Computed values

crystal  symmetry  system  functional  remark  result
In3SbS6  P21/m  electrons  r2SCAN + SOC  -  Seebeck coefficient at 900 K and a carrier concentration of 1e+18 cm⁻³ -703 μV K⁻¹; Seebeck coefficient at 900 K and a carrier concentration of 1e+19 cm⁻³ -504 μV K⁻¹; Seebeck coefficient at 900 K and a carrier concentration of 1e+20 cm⁻³ -308 μV K⁻¹; Seebeck coefficient at 900 K and a carrier concentration of 1e+21 cm⁻³ -130 μV K⁻¹
Be2PN3  Cmc21  -  r²SCAN  -  conduction-band Fröhlich electron–phonon coupling constant 0.900; electron-polaron binding energy E_b 119 meV; electron polaron effective mass 0.68 m_0; Fröhlich coupling constant α for holes 1.21; hole polaron binding energy 160 meV; m_pol (holes) 1.3 m_0
SrSi7N10  Pc, #7  hole transport  r2SCAN + SOC  -  Seebeck coefficient at 900 K and a carrier concentration of 1e+18 cm⁻³ 769 μV K⁻¹; Seebeck coefficient at 900 K and a carrier concentration of 1e+19 cm⁻³ 571 μV K⁻¹; Seebeck coefficient at 900 K and a carrier concentration of 1e+20 cm⁻³ 373 μV K⁻¹; Seebeck coefficient at 900 K and a carrier concentration of 1e+21 cm⁻³ 180 μV K⁻¹
SnSrSi3O9  P-6c2, #188  -  r²SCAN  -  r.m.s. amplitude of thermal vibration of O along the c-axis at T = 298 K 0.098 Å; square root of the mean-square displacement (MSD) of O along an axis normal to c at 298 K 0.086 Å
ScZn2BiO6  R3, #146  -  r²SCAN  -  r.m.s. amplitude of thermal vibration of Bi along the c-axis at T = 298 K 0.063 Å; square root of the mean-square displacement (MSD) of Bi along an axis normal to c at 298 K 0.059 Å; r.m.s. amplitude of thermal vibration of Zn along the c-axis at T = 298 K 0.104 Å; square root of the mean-square displacement (MSD) of Zn along an axis normal to c at 298 K 0.080 Å; r.m.s. amplitude of thermal vibration of Sc along the c-axis at T = 298 K 0.071 Å; square root of the mean-square displacement (MSD) of Sc along an axis normal to c at 298 K 0.068 Å
V3CrSe6  P-1, #2  at T = 600 K  r²SCAN  -  median phonon MFP for thermal transport 7.0 nm; median v_g of heat-carrying phonons 2.3 km/s; median relaxation time τ of the heat carriers 2.9 ps
Ag2SiTe3  Cmc21, #36  hole transport  r2SCAN + SOC  The undoped crystal's own electrons and holes change the coefficient by 10 μV/K or more up to 10¹⁹ per cm³ at 900 K, and the second set's often at heavier doping and lower temperature too. Those values hang on the gap, and on giving electrons and holes the same relaxation time. r2SCAN usually makes a gap too narrow. HSE06 gives these bands a gap of 1.12 eV  maximum PF/τ at 300 K with a Seebeck coefficient of at least 100 μV/K in magnitude 8.0 ×10¹⁰ W/(m K² s)
Y4N2Te2S  C2/m, #12  hole transport  HSE06 + SOC  -  Seebeck coefficient at 600 K and a carrier concentration of 1e+18 cm⁻³ 569 μV K⁻¹; Seebeck coefficient at 600 K and a carrier concentration of 1e+19 cm⁻³ 372 μV K⁻¹; Seebeck coefficient at 600 K and a carrier concentration of 1e+20 cm⁻³ 184 μV K⁻¹; Seebeck coefficient at 600 K and a carrier concentration of 1e+21 cm⁻³ 70 μV K⁻¹
Cr2UO6  P-31m  at 300 K  r2SCAN+U  -  median phonon MFP for thermal transport 96 nm; median v_g of heat-carrying phonons 3.3 km/s; median relaxation time τ of the heat carriers 25 ps
Ni15O28  P-1, #2  -  r2SCAN+U  -  enthalpy of formation -0.73 eV/atom
Ga3PtBa4  Pmm2, #25  -  r²SCAN  -  superconducting T_c for a Coulomb pseudopotential of 0.10 6.0 K; superconducting T_c for a Coulomb pseudopotential of 0.16 4.2 K
barium gallate  P6322, #182  -  r²SCAN  -  closest Ga–O contact distance 1.82 Å; closest Ba–O contact distance 2.88 Å
Sr2LiSiO4F  P21/m, #11  -  r²SCAN  -  closest Si–O contact distance 1.61 Å; closest Li–O contact distance 2.00 Å; closest Li–F contact distance 2.01 Å; closest Sr–O contact distance 2.36 Å
Ca2BaSb2  P-3m1, #164  CB electrons  r2SCAN + SOC  -  maximum PF/τ at 300 K 11 ×10¹⁰ W/(m K² s); maximum PF/τ at 600 K 29 ×10¹⁰ W/(m K² s); maximum PF/τ at 900 K 45 ×10¹⁰ W/(m K² s)
RhTiSi  Pnma, #62  -  r²SCAN  -  root-mean-square displacement of Ti along one axis at 298 K 0.076 Å; root-mean-square displacement of Rh along one axis at 298 K 0.062 Å; root-mean-square displacement of Si along one axis at 298 K 0.069 Å
titanium triselenide  P21/m, #11  at T = 300 K  r2SCAN+rVV10  -  phonon frequency at 50% of cumulative κ_lat (grain size 100 nm) 68 cm⁻¹; phonon frequency at 90% of cumulative κ_lat (grain size 100 nm) 116 cm⁻¹
AgCuCdSnSe4  I-4  holes  r2SCAN + SOC  The undoped crystal's own electrons and holes change the coefficient by 10 μV/K or more up to 10¹⁹ per cm³ at 300 K, up to 10²⁰ at 600 K and up to 10²⁰ at 900 K, and the second set's often at heavier doping and lower temperature too. Those values, of which some even have their sign reversed, hang on the gap, and on giving electrons and holes the same relaxation time. r2SCAN usually makes a gap too narrow. HSE06 gives these bands a gap of 0.56 eV  maximum PF/τ at 300 K 14 ×10¹⁰ W/(m K² s); maximum PF/τ at 600 K 40 ×10¹⁰ W/(m K² s); maximum PF/τ at 900 K 59 ×10¹⁰ W/(m K² s)
SnCa3H2  Cmcm, #63  CB electrons  HSE06 + SOC  -  Seebeck coefficient at 600 K and a carrier concentration of 1e+18 cm⁻³ -422 μV K⁻¹; Seebeck coefficient at 600 K and a carrier concentration of 1e+19 cm⁻³ -259 μV K⁻¹; Seebeck coefficient at 600 K and a carrier concentration of 1e+20 cm⁻³ -98 μV K⁻¹
CuSrP  P63/mmc, #194  -  HSE06 + SOC  -  ratio of electrical conductivity to relaxation time at 300 K without doping 0.0033 ×10¹⁸ per Ω m s; ratio of electrical conductivity to relaxation time at 600 K without doping 0.28 ×10¹⁸ per Ω m s; ratio of electrical conductivity to relaxation time at 900 K without doping 1.5 ×10¹⁸ per Ω m s
In2GeTe4  I-42m, #121  hole transport  r2SCAN + SOC  The undoped crystal's own electrons and holes change the coefficient by 10 μV/K or more up to 10¹⁹ per cm³ at 300 K, up to 10²⁰ at 600 K and up to 10²⁰ at 900 K, and the second set's often at heavier doping and lower temperature too. Those values, of which some even have their sign reversed, hang on the gap, and on giving electrons and holes the same relaxation time. r2SCAN usually makes a gap too narrow. HSE06 gives these bands a gap of 0.29 eV  Seebeck coefficient at 600 K and a carrier concentration of 1e+18 cm⁻³ -34 μV K⁻¹; Seebeck coefficient at 600 K and a carrier concentration of 1e+19 cm⁻³ -8 μV K⁻¹; Seebeck coefficient at 600 K and a carrier concentration of 1e+20 cm⁻³ 153 μV K⁻¹; Seebeck coefficient at 600 K and a carrier concentration of 1e+21 cm⁻³ 70 μV K⁻¹
Sr3HfV2O9  C2  -  r2SCAN+U and HSE06  -  ν of the strongest IR band 198 cm⁻¹; IR intensity of the most intense mode 2624 km/mol; infrared intensity sum 23542 km/mol; max. polar LO freq. 853 cm⁻¹
BiCO3  R-3m, #166  -  r2SCAN+rVV10  -  mean Bi on-site force constant 121 N/m; mean C on-site force constant 900 N/m; mean O on-site force constant 384 N/m
Ca2Sb  I4/mmm  electrons  r2SCAN + SOC  The undoped crystal's own electrons and holes change the coefficient by 10 μV/K or more up to 10¹⁹ per cm³ at 300 K, up to 10²⁰ at 600 K and up to 10²⁰ at 900 K, and the second set's often at heavier doping and lower temperature too. Those values hang on the gap, and on giving electrons and holes the same relaxation time. r2SCAN usually makes a gap too narrow. HSE06 gives these bands a gap of 0.43 eV  maximum PF/τ at 300 K 6.4 ×10¹⁰ W/(m K² s); maximum PF/τ at 600 K 11 ×10¹⁰ W/(m K² s); maximum PF/τ at 900 K 21 ×10¹⁰ W/(m K² s)
Na3OsO4(OH)2  P21/m  -  r2SCAN and HSE06  -  max. polar LO freq. 3589 cm⁻¹
barium hexafluoroarsenate  P1, #1  -  r²SCAN  signs depend on the cell's orientation  d22 (SHG) 0.40 pm/V; d16 (SHG) -0.27 pm/V; d14 (SHG) -0.15 pm/V; d23 (SHG) -0.02 pm/V; d33 (SHG) 0.02 pm/V; d32 (SHG) 0.01 pm/V
Sr6Nb2O11  P1  -  r²SCAN  signs depend on the cell's orientation  purely electronic Pockels coefficient r22 -0.21 pm/V; purely electronic Pockels coefficient r21 -0.06 pm/V; purely electronic Pockels coefficient r62 -0.06 pm/V; purely electronic Pockels coefficient r32 0.20 pm/V; purely electronic Pockels coefficient r61 -0.07 pm/V; purely electronic Pockels coefficient r43 0.20 pm/V
Y3SbO7  P-1, #2  -  r²SCAN  -  Y-projected mean phonon frequency 189 cm⁻¹; Sb-projected mean phonon frequency 246 cm⁻¹; O-projected mean phonon frequency 431 cm⁻¹
C8H6O5Zn  C2/c, #15  -  r2SCAN and r2SCAN+rVV10  -  ε(0) 5.1
LaZn2PN4  I-42m  at 600 K  r²SCAN  -  third-order anharmonic force in classically sampled thermal configurations as a percent of the harmonic force 18; percent of heat-carrying phonon scattering due to four-phonon processes 10; percentage of lattice thermal conductivity from wave-like tunnelling 9
AlBa3Sb3  Cmce, #64  at T = 300 K  r2SCAN+rVV10  -  lattice thermal conductivity κ_L in the a direction 1.1 W m-1 K-1; κ_ph ∥ b 1.2 W m-1 K-1; κ_ph ∥ c 1.2 W m-1 K-1
Ga3AgAs2Se2  P-4m2, #115  at T = 300 K  r²SCAN  -  frequency at 50% cumulative lattice thermal conductivity 65 cm⁻¹; frequency at 90% cumulative lattice thermal conductivity 156 cm⁻¹
ZrBa4As4  P42/nmc, #137  at T = 600 K  r2SCAN+rVV10  -  κ_L ∥ a (within one 100 nm grain) 0.62 W m-1 K-1; lattice thermal conductivity along the b axis within a single 100 nm grain 0.62 W m-1 K-1; lattice thermal conductivity along the c axis within a single 100 nm grain 0.56 W m-1 K-1